Calculated properties

Q: What does r2SCAN+rVV10 give for C₁₀H₂₀CaN₂O₈S₂ [P1̄, triclinic]?
A: The exfoliation energy of the unrelaxed monolayer is 33.9 meV/Å², the centre-to-centre layer separation in the crystal is 6.89 Å and the shortest interlayer contact is 1.94 Å.

Task: estimate the r2SCAN+rVV10 result for IrBa₆O₂ [C2/m, monoclinic].
Answer: exfoliation energy of the unrelaxed monolayer 29.9 meV/Å², centre-to-centre layer separation in the crystal 6.59 Å and shortest interlayer contact 4.62 Å